Simulation summary

DFT (PBE) run on (001)-oriented rock-salt ScN surface [Fm-3m, No. 225], film 18.0 angstroms in thickness finished: work function φ = 3.57 eV
vdW-DF-cx run on Ru, (0001) surface slab, thickness of about 8 Å, with substitution of the outermost Ru by Ir finished: work function φ = 5.65 eV